Simulation summary

tetragonal Ca4Zn2N2BiSb in I4/mmm, #139; HSE06 (remark: doubtful: it includes the strain energy of another functional's geometry); formation energy referenced to the P4/mmm phases of Ca2ZnNSb and Ca2ZnNBi 0.961 meV atom⁻¹